DFT results

[ωB97M-V/C-PCM//B3LYP-D4] In–P oxidation by H₂O₂(aq) in InP modeled as the In(OH)₂(H₂O)-PH₂ cluster, 2 further explicit waters, etchant at 1 mol/L, multistep oxidation (remark: this method missed its lab check; includes the metal's uptake of water; the metal may hold too few waters): ΔGRC relative to isolated reactants (T = 25 °C) = -25.3 kJ mol⁻¹, ΔG(INT1) relative to the separated reactants, bond intact and no new ligand but water on the metal after oxidant cleavage, 25 °C = -323.9 kJ mol⁻¹, Gibbs energy of the second intermediate relative to the separated reactants (with the bond whole and a new group other than water on the metal after the oxidant has split, 25 °C) = -333.1 kJ/mol, ΔG(separated reactants → TS3) at 25 °C with 2 H transfers in TS3 = -301.9 kJ mol⁻¹, Gibbs energy of the third intermediate relative to the separated reactants (with the bond whole and a new group other than water on the metal after the oxidant has split, 25 °C) = -328.0 kJ/mol, Gibbs energy change from the isolated reactants to the fourth transition state (indium–oxygen bond formation) at 25 °C = -319.4 kJ mol⁻¹
[r2SCAN-D4/SMD//B3LYP-D4] Si-Si oxidation in SiH(SiH₃)(OH)-SiH₃ (Si cluster model) by aqueous H₂O₂ + HF, 3 further explicit waters, etchant at 1 mol/L, its parts already together, one-step oxidation (remark: this method missed its lab check): ΔGRC relative to isolated reactants (T = 25 °C) = 11.9 kJ mol⁻¹, Gibbs energy of the transition state relative to the separated reactants (2 Si-O bonds form, Si-Si breaks, O-O breaks and 3 H transfers, 25 °C) = 59.9 kJ mol⁻¹, ΔG(separated reactants → product complex) at 25 °C = -505.7 kJ mol⁻¹
[ωB97M-V/C-PCM//B3LYP-D4] H₃PO₄-induced W–N bond rupture in the oxidized tungsten nitride surface model WO₂(OH)-NHWO₂OH under aqueous conditions, 3 further explicit waters, etchant at 1 mol/L, a path on which the metal first binds the new group (remark: this method missed its lab check; includes the metal's uptake of water; the metal may hold too few waters; forms with a further bridge, which can be much lower, were left out): ΔGRC relative to isolated reactants (T = 25 °C) = -63.3 kJ mol⁻¹, ΔG_TS1 referenced to the separate reactants (W–O bond making and H transfer, T = 25 °C) = -48.8 kJ mol⁻¹, G_rel of the 1st intermediate (intact bond, new metal-bound group other than H2O, T = 25 °C, referenced to separated reactants) = -99.3 kJ mol⁻¹, Gibbs free energy of TS2 (W–O bond formation) relative to the separated reactants at 25 °C = -69.9 kJ mol⁻¹, Gibbs free energy of the second intermediate (bond intact, new non-water ligand on the metal) relative to the separated reactants at 25 °C = -96.3 kJ mol⁻¹, ΔG(separated reactants → product complex) at 25 °C = -145.0 kJ mol⁻¹
[ωB97M-V/C-PCM//B3LYP-D4] the aqueous cleavage of the Si-Ge bond of SiH3-GeH3 (a cluster model of SiGe) by HF2⁻ with NH4⁺, 3 further explicit waters, etchant at 1 mol/L, its parts already together, associative path (remark: this method missed its lab check): ΔGRC relative to isolated reactants (T = 25 °C) = 37.8 kJ mol⁻¹, first transition-state Gibbs energy referenced to infinitely separated reactants (silicon–fluorine bond formation and 2 hydrogen transfers, 25 °C) = 78.0 kJ mol⁻¹, relative free energy ΔG of the adduct IM1 at 25 °C (separated reactants taken as zero) = 62.7 kJ mol⁻¹, ΔG of the second intermediate vs. separated reactants (bond broken, new group bound to the center, 25 °C) = 73.7 kJ mol⁻¹, free energy of the third activated complex (H transfer) relative to the sum of the individual reactant free energies at 25 °C = 83.7 kJ mol⁻¹, ΔG(separated reactants → product complex) at 25 °C = -53.3 kJ mol⁻¹
[ωB97M-V/C-PCM//B3LYP-D4] aqueous cleavage of the Si-O bond of Si(OH)3-OB(OH)3⁻ (a cluster model of borosilicate glass) by HF2⁻ with NH4⁺, 3 further explicit waters, etchant at 1 mol/L, its parts already together, associative path (remark: this method missed its lab check): ΔGRC relative to isolated reactants (T = 25 °C) = -7.7 kJ mol⁻¹, ΔG of TS1 for Si-F bond formation at 25 °C with respect to the separate reactants = 34.3 kJ mol⁻¹, relative free energy ΔG of the adduct IM1 at 25 °C (separated reactants taken as zero) = 20.2 kJ mol⁻¹, ΔG‡(TS2, H transfer) measured from the separated reactants at 25 °C = 33.6 kJ mol⁻¹, G_rel of intermediate 2 (adduct, 25 °C, reference: reactants at infinite separation) = 8.0 kJ mol⁻¹, ΔG(separated reactants → product complex) at 25 °C = -11.7 kJ mol⁻¹
[PBE0-D3(BJ)/SMD//B3LYP-D4] aqueous cleavage of the Si-O bond of Si(OSiH3)2(O⁻)-OSiH3 (a cluster model of SiO2 in an alkali) by F⁻, 3 further explicit waters, etchant at 1 mol/L, associative path (remark: this method missed its lab check; continuum solvation is poor at so high a charge): ΔGRC relative to isolated reactants (T = 25 °C) = 24.5 kJ mol⁻¹, ΔG of TS1 for Si-F bond formation at 25 °C with respect to the separate reactants = 74.7 kJ mol⁻¹, free energy of the adduct intermediate relative to the isolated reactants at 25 °C = 53.7 kJ mol⁻¹, ΔG(separated reactants → product complex) at 25 °C = 43.8 kJ mol⁻¹
[r2SCAN-D4/SMD//B3LYP-D4] Si–Ge bond oxidation in SiH₂(GeH₃)-GeH₃ (SiGe model cluster) by aqueous HO₂⁻, 6 further explicit waters, etchant at 1 mol/L, multistep oxidation (remark: this method missed its lab check): ΔGRC relative to isolated reactants (T = 25 °C) = 23.0 kJ mol⁻¹, ΔG of TS1 for Si-O bond formation at 25 °C with respect to the separate reactants = 41.0 kJ mol⁻¹, free energy of the adduct intermediate relative to the isolated reactants at 25 °C = 23.0 kJ mol⁻¹, Gibbs free energy of TS2 (Ge–O bond formation, Si–Ge and O–O bond cleavage, H transfer) relative to the separated reactants at 25 °C = 24.4 kJ mol⁻¹, ΔG(separated reactants → product complex) at 25 °C = -406.2 kJ mol⁻¹
[r2SCAN-D4/SMD//B3LYP-D4] attack of HF₂⁻, accompanied by NH₄⁺, that cleaves the Mo–O bond of MoO₂(OH)-OMoO₂OH (a molecular model of MoO₃) in water, 3 further explicit waters, etchant at 1 mol/L, its parts already together, a path on which the metal first binds the new group (remark: this method missed its lab check; includes the metal's uptake of water; the metal may hold too few waters; forms with a further bridge, which can be much lower, were left out): ΔGRC relative to isolated reactants (T = 25 °C) = -17.6 kJ mol⁻¹, Gibbs free energy of the intermediate (bond intact, new non-water ligand on the metal) relative to the separated reactants at 25 °C = -40.4 kJ mol⁻¹, ΔG(separated reactants → product complex) at 25 °C = -17.7 kJ mol⁻¹
[PBE0-D3(BJ)/SMD//B3LYP-D4] aqueous oxidation of the Si-Si bond of SiF3-SiF3 (a cluster model of silicon) by peracetic acid, 3 further explicit waters, etchant at 1 mol/L, multistep oxidation (remark: this method missed its lab check): ΔGRC relative to isolated reactants (T = 25 °C) = 9.6 kJ mol⁻¹, ΔG of TS1 for Si-O bond formation at 25 °C with respect to the separate reactants = 10.5 kJ mol⁻¹, free energy ΔG of the first reaction intermediate (scissile bond intact) relative to the separate reactants at 25 °C = -11.8 kJ mol⁻¹, Gibbs free energy of TS2 (Si–O bond formation) relative to the separated reactants at 25 °C = 11.0 kJ mol⁻¹, G(INT2) − G(separated reactants), bond intact, 25 °C = 0.1 kJ mol⁻¹, Gibbs energy of the third intermediate relative to the separated reactants (with the bond whole, 25 °C) = 4.6 kJ/mol
[ωB97M-V/SMD//B3LYP-D4] aqueous HF + H₃O⁺ etch step on an oxidized W nitride surface (cluster WO₂(OH)-NHWO₂OH, W-N bond broken), 3 further explicit waters, etchant at 1 mol/L, its parts already together, a path on which the metal first binds the new group (remark: this method missed its lab check; includes the metal's uptake of water; the metal may hold too few waters; forms with a further bridge, which can be much lower, were left out): ΔGRC relative to isolated reactants (T = 25 °C) = -50.1 kJ mol⁻¹, ΔG_TS1 referenced to the separate reactants (W–F bond making and H transfer, T = 25 °C) = -36.0 kJ mol⁻¹, Gibbs free energy of the intermediate (bond intact, new non-water ligand on the metal) relative to the separated reactants at 25 °C = -80.1 kJ mol⁻¹, free energy of the second transition state (W–N bond breaking) relative to the isolated reactants at 25 °C = -49.2 kJ mol⁻¹, ΔG(separated reactants → product complex) at 25 °C = -147.7 kJ mol⁻¹
[ωB97M-V/C-PCM//B3LYP-D4] wet-etch reaction in which aqueous F⁻ breaks the Si-Si bond of silicon modeled as a Si(SiH₃)F₂-SiH₃ cluster, 4 further explicit waters, etchant at 1 mol/L, associative path (remark: this method missed its lab check): ΔGRC relative to isolated reactants (T = 25 °C) = 19.1 kJ mol⁻¹, relative free energy ΔG of the adduct IM1 at 25 °C (separated reactants taken as zero) = -14.6 kJ mol⁻¹, ΔG of the second intermediate vs. separated reactants (bond broken, new group bound to the center, 25 °C) = 35.8 kJ mol⁻¹, free energy of TS3 with respect to the isolated reactants at 25 °C for Si–O bond formation with 2 hydrogen transfers = 43.2 kJ mol⁻¹, ΔG(separated reactants → product complex) at 25 °C = -138.8 kJ mol⁻¹
[ωB97M-V/C-PCM//B3LYP-D4] F⁻ attack on a Ga(NH₂)₂(NH₃)-NHGa(NH₂)₂(NH₃) cluster representing GaN with Ga–N bond rupture in aqueous medium, 3 further explicit waters, etchant at 1 mol/L, a path on which the metal first binds the new group (remark: this method missed its lab check; includes the metal's uptake of water; the metal may hold too few waters; forms with a further bridge, which can be much lower, were left out): ΔGRC relative to isolated reactants (T = 25 °C) = -24.1 kJ mol⁻¹, ΔG of TS1 for Ga-F bond formation at 25 °C with respect to the separate reactants = 13.9 kJ mol⁻¹, Gibbs free energy of the intermediate (bond intact, new non-water ligand on the metal) relative to the separated reactants at 25 °C = 8.7 kJ mol⁻¹, free energy of the second transition state (Ga–N bond breaking) relative to the isolated reactants at 25 °C = 29.2 kJ mol⁻¹, ΔG(separated reactants → product complex) at 25 °C = -0.2 kJ mol⁻¹
[ωB97M-V/SMD//B3LYP-D4] aqueous acidic Si–N hydrolysis in a silicon nitride cluster model (ring SiF₂NH(SiH₂NH), site SiF₂-NH, acid H₃O⁺), 3 further explicit waters, etchant at 1 mol/L, direct path with no adduct (remark: this method missed its lab check): ΔGRC relative to isolated reactants (T = 25 °C) = 36.4 kJ mol⁻¹, ΔG(separated reactants → product complex) at 25 °C = -108.5 kJ mol⁻¹
[ωB97M-V/C-PCM//B3LYP-D4] the aqueous cleavage of the Zn-O bond of Zn(OH)(H2O)2-OIn(OH)2(H2O) (a cluster model of an oxide of In, Ga, Zn or Sn, such as IGZO or ITO) by HF with H3O⁺, 3 further explicit waters, etchant at 1 mol/L, its parts already together, a path on which the metal first binds the new group (remark: this method missed its lab check; includes the metal's uptake of water; the metal may hold too few waters; forms with a further bridge, which can be much lower, were left out): ΔGRC relative to isolated reactants (T = 25 °C) = -130.8 kJ mol⁻¹, ΔG of TS1 for Zn-F bond formation at 25 °C with respect to the separate reactants = -120.4 kJ mol⁻¹, Gibbs free energy of the intermediate (bond intact, new non-water ligand on the metal) relative to the separated reactants at 25 °C = -142.3 kJ mol⁻¹, free energy of the second transition state (Zn–O bond breaking) relative to the isolated reactants at 25 °C = -104.6 kJ mol⁻¹, ΔG(separated reactants → product complex) at 25 °C = -116.0 kJ mol⁻¹
[ωB97M-V/C-PCM//B3LYP-D4] In–N bond cleavage in In(NH₂)₂(NH₃)-NHIn(NH₂)₂(NH₃) (a cluster model of InN) by HF in aqueous solution, 3 further explicit waters, etchant at 1 mol/L, a path on which the metal first binds the new group (remark: this method missed its lab check; includes the metal's uptake of water; the metal may hold too few waters; forms with a further bridge, which can be much lower, were left out): ΔGRC relative to isolated reactants (T = 25 °C) = -217.5 kJ mol⁻¹, ΔG of TS1 for In-F bond formation at 25 °C with respect to the separate reactants = -200.5 kJ mol⁻¹, Gibbs free energy of the intermediate (bond intact, new non-water ligand on the metal) relative to the separated reactants at 25 °C = -216.1 kJ mol⁻¹, free energy of the second transition state (In–N bond breaking) relative to the isolated reactants at 25 °C = -170.9 kJ mol⁻¹, ΔG(separated reactants → product complex) at 25 °C = -192.4 kJ mol⁻¹
[ωB97M-V/SMD//B3LYP-D4] the aqueous oxidation of the Si-H bond of Si(OH)3-H by H2SO5, 3 further explicit waters, etchant at 1 mol/L, its parts already together, multistep oxidation (remark: this method missed its lab check): ΔGRC relative to isolated reactants (T = 25 °C) = 15.7 kJ mol⁻¹, first transition-state Gibbs energy referenced to infinitely separated reactants (silicon–oxygen bond formation and 2 hydrogen transfers, 25 °C) = 52.9 kJ mol⁻¹, free energy of the adduct intermediate relative to the isolated reactants at 25 °C = 49.0 kJ mol⁻¹, relative free energy of the second TS (reference: separated reactants), H–O bond forming as the Si–H and O–O bonds break, with 2 H transfers, 25 °C = 100.1 kJ mol⁻¹, ΔG(separated reactants → product complex) at 25 °C = -443.2 kJ mol⁻¹
[ωB97M-V/C-PCM//B3LYP-D4] aqueous cleavage of the Si-O bond of Si(OH)2-O in the ring Si(OH)2O(SiH2O) (a cluster model of strained SiO2) by HF2⁻ with NH4⁺, 3 further explicit waters, etchant at 1 mol/L, its parts already together, associative path (remark: this method missed its lab check): ΔGRC relative to isolated reactants (T = 25 °C) = 13.6 kJ mol⁻¹, ΔG_TS1 referenced to the separate reactants (Si–F bond making and H transfer, T = 25 °C) = 26.2 kJ mol⁻¹, free energy of the adduct intermediate relative to the isolated reactants at 25 °C = -25.1 kJ mol⁻¹, Gibbs energy of the Si–O cleavage/H-transfer transition state TS2 at 25 °C relative to the reactants at infinite separation = -18.1 kJ mol⁻¹, ΔG(separated reactants → product complex) at 25 °C = -99.7 kJ mol⁻¹
[r2SCAN-D4/SMD//B3LYP-D4] reaction in water of the OH⁻ anion with the silicon nitride model compound Si(OH)₃-NHSiH₃ to break the Si–N bond, 1 further explicit water, etchant at 1 mol/L, associative path (remark: this method missed its lab check; with so few waters the separated reactants lie too high, so the etchant seems too reactive): ΔGRC relative to isolated reactants (T = 25 °C) = -30.6 kJ mol⁻¹, ΔG_TS1 referenced to the separate reactants (Si–O bond making and H transfer, T = 25 °C) = 20.8 kJ mol⁻¹, relative free energy ΔG of the adduct IM1 at 25 °C (separated reactants taken as zero) = -13.5 kJ mol⁻¹, ΔG‡(TS2, H transfer) measured from the separated reactants at 25 °C = 15.3 kJ mol⁻¹, G_rel of intermediate 2 (adduct, 25 °C, reference: reactants at infinite separation) = 17.8 kJ mol⁻¹, ΔG(separated reactants → product complex) at 25 °C = -56.8 kJ mol⁻¹
[ωB97M-V/SMD//B3LYP-D4] aqueous-phase Si–N bond breaking by HF in silicon nitride modeled by the Si(OH)₃-NHSiH₃ cluster, 6 further explicit waters, etchant at 1 mol/L, associative path (remark: this method missed its lab check): ΔGRC relative to isolated reactants (T = 25 °C) = 19.0 kJ mol⁻¹, ΔG of TS1 for Si-F bond formation at 25 °C with respect to the separate reactants = 45.4 kJ mol⁻¹, free energy of the adduct intermediate relative to the isolated reactants at 25 °C = -12.9 kJ mol⁻¹, free energy of the second transition state (Si–N bond breaking) relative to the isolated reactants at 25 °C = -7.7 kJ mol⁻¹, ΔG(separated reactants → product complex) at 25 °C = -31.8 kJ mol⁻¹
[PBE0-D3(BJ)/SMD//B3LYP-D4] Ge-H bond oxidation of GeH₃-H by H₂O₂/HCl in water, 3 further explicit waters, etchant at 1 mol/L, its parts already together, one-step oxidation (remark: this method missed its lab check): ΔGRC relative to isolated reactants (T = 25 °C) = 21.0 kJ mol⁻¹, Gibbs free energy of the transition state (Ge–O and H–O formation, Ge–H and O–O cleavage) relative to the separated reactants at 25 °C = 109.4 kJ mol⁻¹, ΔG(separated reactants → product complex) at 25 °C = -359.7 kJ mol⁻¹
[LC-ωPBE-D3(BJ)/SMD//B3LYP-D4] reaction of H₃O⁺(aq) with the AlAs model cluster Al(OH)₂(H₂O)-AsH₂ that hydrolyzes the Al–As bond, 3 further explicit waters, etchant at 1 mol/L, hydrolysis (remark: this method missed its lab check; includes the metal's uptake of water; the metal may hold too few waters): ΔGRC relative to isolated reactants (T = 25 °C) = -12.4 kJ mol⁻¹, Gibbs energy of the transition state relative to the separated reactants (Al-As breaking and H transfer, 25 °C) = 39.5 kJ mol⁻¹, ΔG(separated reactants → product complex) at 25 °C = -72.6 kJ mol⁻¹
[r2SCAN-D4/SMD//B3LYP-D4] aqueous oxidation of the Si-Si bond of SiH(OSiH3)2-SiH3 (a cluster model of silicon's native oxide) by H2SO5, 3 further explicit waters, etchant at 1 mol/L, its parts already together, one-step oxidation (remark: this method missed its lab check): ΔGRC relative to isolated reactants (T = 25 °C) = 26.2 kJ mol⁻¹, Gibbs energy of the transition state relative to the separated reactants (2 Si-O bonds form, Si-Si breaks, O-O breaks and 2 H transfers, 25 °C) = 82.4 kJ mol⁻¹, ΔG(separated reactants → product complex) at 25 °C = -508.4 kJ mol⁻¹
[LC-ωPBE-D3(BJ)/SMD//B3LYP-D4] Ge-Ge scission by NH₂O⁻(aq) (Ge model cluster: GeH(OH)₂-GeH₃), 3 further explicit waters, etchant at 1 mol/L, associative path (remark: this method missed its lab check): ΔGRC relative to isolated reactants (T = 25 °C) = 2.9 kJ mol⁻¹, relative free energy ΔG of the adduct IM1 at 25 °C (separated reactants taken as zero) = 11.9 kJ mol⁻¹, G_rel of the second TS (Ge–Ge bond rupture, 25 °C, zero at the isolated reactants) = 85.8 kJ mol⁻¹, ΔG of the second intermediate vs. separated reactants (bond broken, new group bound to the center, 25 °C) = 66.3 kJ mol⁻¹, free energy of the third activated complex (H transfer) relative to the sum of the individual reactant free energies at 25 °C = 79.9 kJ mol⁻¹, ΔG(separated reactants → product complex) at 25 °C = 4.2 kJ mol⁻¹
[ωB97M-V/C-PCM//B3LYP-D4] water attack on cluster-modeled InP (In(OH)₂(H₂O)-PH₂) with In-P bond rupture in aqueous solution, 3 further explicit waters, in pure water, hydrolysis (remark: this method missed its lab check; includes the metal's uptake of water; the metal may hold too few waters): ΔGRC relative to isolated reactants (T = 25 °C) = -23.5 kJ mol⁻¹, ΔG(separated reactants → product complex) at 25 °C = 12.6 kJ mol⁻¹
[ωB97M-V/C-PCM//B3LYP-D4] the aqueous oxidation of the Si-Si bond of SiF3-SiH3 (a cluster model of silicon) by H2O2 with HF, 3 further explicit waters, etchant at 1 mol/L, its parts already together, multistep oxidation (remark: this method missed its lab check): ΔGRC relative to isolated reactants (T = 25 °C) = 30.2 kJ mol⁻¹, first transition-state Gibbs energy referenced to infinitely separated reactants (silicon–oxygen bond formation and 2 hydrogen transfers, 25 °C) = 44.3 kJ mol⁻¹, free energy of the adduct intermediate relative to the isolated reactants at 25 °C = 44.5 kJ mol⁻¹, Gibbs energy of the second transition state relative to the separated reactants (2 Si-O bonds form, Si-Si breaks, O-O breaks and H transfer, 25 °C) = 76.3 kJ/mol, ΔG(separated reactants → product complex) at 25 °C = -542.9 kJ mol⁻¹
[LC-ωPBE-D3(BJ)/SMD//B3LYP-D4] the aqueous cleavage of the W-O bond of WO2(OH)-OWO2OH (a cluster model of WO3) by water, 4 further explicit waters, in pure water, hydrolysis (remark: this method missed its lab check; includes the metal's uptake of water; the metal may hold too few waters; forms with a further bridge, which can be much lower, were left out): ΔGRC relative to isolated reactants (T = 25 °C) = -54.9 kJ mol⁻¹, Gibbs energy of the activated complex for tungsten–oxygen bond rupture minus that of the isolated reactants at 25 °C = -11.4 kJ mol⁻¹, ΔG(separated reactants → product complex) at 25 °C = -28.3 kJ mol⁻¹
[ωB97M-V/C-PCM//B3LYP-D4] OH⁻/N(CH₃)₄⁺-driven aqueous cleavage of the Si-N bond in the SiO_xN_y model cluster Si(OSiH₃)(NH₂)₂-NHSiH₃, 3 further explicit waters, etchant at 1 mol/L, its parts already together, associative path (remark: this method missed its lab check): ΔGRC relative to isolated reactants (T = 25 °C) = 35.7 kJ mol⁻¹, ΔG of TS1 for Si-O bond formation at 25 °C with respect to the separate reactants = 50.1 kJ mol⁻¹, relative free energy ΔG of the adduct IM1 at 25 °C (separated reactants taken as zero) = 5.5 kJ mol⁻¹, ΔG‡(TS2, H transfer) measured from the separated reactants at 25 °C = 47.6 kJ mol⁻¹, G_rel of intermediate 2 (adduct, 25 °C, reference: reactants at infinite separation) = 49.2 kJ mol⁻¹, Gibbs energy ΔG of the Si–N bond-breaking transition state TS3 at 25 °C referenced to infinitely separated reactants = 56.6 kJ mol⁻¹
[r2SCAN-D4/SMD//B3LYP-D4] the aqueous cleavage of the Si-C bond of SiF3-CH2NH2 (a cluster model of a low-k film, as made or after a plasma) by acid hydrolysis with H3O⁺, 3 further explicit waters, etchant at 1 mol/L, associative path (remark: this method missed its lab check): ΔGRC relative to isolated reactants (T = 25 °C) = -16.4 kJ mol⁻¹, Gibbs energy of the first transition state relative to the separated reactants (2 Si-O bonds form, 25 °C) = 3.2 kJ/mol, free energy of the adduct intermediate relative to the isolated reactants at 25 °C = -35.3 kJ mol⁻¹, G_rel(TS2) at 25 °C (Si–C bond rupture and H transfer, separated reactants = 0) = 68.6 kJ mol⁻¹, ΔG(separated reactants → product complex) at 25 °C = -146.0 kJ mol⁻¹
[ωB97M-V/C-PCM//B3LYP-D4] aqueous oxidation of the Si-Si bond of Si(OH)3-SiH2PH2 (a cluster model of phosphorus-doped silicon) by H2O2, 3 further explicit waters, etchant at 1 mol/L, multistep oxidation (remark: this method missed its lab check): ΔGRC relative to isolated reactants (T = 25 °C) = 18.6 kJ mol⁻¹, ΔG_TS1 referenced to the separate reactants (Si–O bond making and H transfer, T = 25 °C) = 73.4 kJ mol⁻¹, relative free energy ΔG of the adduct IM1 at 25 °C (separated reactants taken as zero) = 73.8 kJ mol⁻¹, G_rel of intermediate 2 (adduct, 25 °C, reference: reactants at infinite separation) = 53.3 kJ mol⁻¹, Gibbs energy of the third transition state relative to the separated reactants (Si-O forms, Si-Si breaks, O-O breaks and 2 H transfers, 25 °C) = 98.9 kJ/mol, ΔG(separated reactants → product complex) at 25 °C = -539.5 kJ mol⁻¹
[ωB97M-V/SMD//B3LYP-D4] HCl cleavage of the Ti-N bond in Ti(NH₂)₃-NHTi(NH₂)₃, a cluster model of N-rich Ti nitride, in aqueous solution, 3 further explicit waters, etchant at 1 mol/L, its parts already together, direct path with no adduct (remark: this method missed its lab check; includes the metal's uptake of water; the metal may hold too few waters; forms with a further bridge, which can be much lower, were left out): ΔGRC relative to isolated reactants (T = 25 °C) = -439.3 kJ mol⁻¹, Gibbs energy of the activated complex for titanium–nitrogen bond rupture minus that of the isolated reactants at 25 °C = -367.7 kJ mol⁻¹, ΔG(separated reactants → product complex) at 25 °C = -416.3 kJ mol⁻¹
[LC-ωPBE-D3(BJ)/SMD//B3LYP-D4] Al–N bond cleavage in Al(OH)₂(H₂O)-NHAl(OH)₂(H₂O) (a cluster model of AlN) by HBr in aqueous solution, 3 further explicit waters, etchant at 1 mol/L, its parts already together, a path on which the metal first binds the new group (remark: this method missed its lab check; includes the metal's uptake of water; the metal may hold too few waters; forms with a further bridge, which can be much lower, were left out): ΔGRC relative to isolated reactants (T = 25 °C) = -43.9 kJ mol⁻¹, ΔG of TS1 for Al-Br bond formation at 25 °C with respect to the separate reactants = -10.3 kJ mol⁻¹, Gibbs free energy of the intermediate (bond intact, new non-water ligand on the metal) relative to the separated reactants at 25 °C = -19.7 kJ mol⁻¹, free energy of the second transition state (Al–N bond breaking) relative to the isolated reactants at 25 °C = 35.2 kJ mol⁻¹, ΔG(separated reactants → product complex) at 25 °C = -55.4 kJ mol⁻¹
[ωB97M-V/C-PCM//B3LYP-D4] the aqueous cleavage of the Si-C bond of Si(OH)2F-CH2SiH3 (a cluster model of SiC or SiCO) by water (helped by ethylenediamine), 3 further explicit waters, etchant at 1 mol/L, associative path (remark: this method missed its lab check): ΔGRC relative to isolated reactants (T = 25 °C) = 2.9 kJ mol⁻¹, first transition-state Gibbs energy referenced to infinitely separated reactants (silicon–oxygen bond formation and 2 hydrogen transfers, 25 °C) = 39.8 kJ mol⁻¹, free energy of the adduct intermediate relative to the isolated reactants at 25 °C = 29.7 kJ mol⁻¹, Gibbs free energy of TS2 (Si–C bond cleavage with 2 H transfers) relative to the separated reactants at 25 °C = 124.8 kJ mol⁻¹, ΔG(separated reactants → product complex) at 25 °C = -76.6 kJ mol⁻¹